First-principles data

PET-OMat-S+D3(BJ) (machine-learned potential) run on Ga3AlIn2N6 (P31m, #157), under uniaxial strain of +1.5% in the [1-100] direction finished: volume = 12.7 Å³ per atom
r²SCAN run on YAgMnO4 (Pbcm) finished: highest spin magnetic moment among all atomic sites = 2.870 Bohr magnetons
GGA-PBE run on Sc2Mo4Al3C3 (Cmcm, #63), -0.8% (001) biaxial strain finished: first-shell Al bond distance (max.) = 2.809 Å, relative change in the (001) interplanar spacing = 0.567 %
GGA-PBEsol run on Zn2InAs (P63/mmc, #194), at 2 gigapascals finished: calculated bandgap = 0.00 eV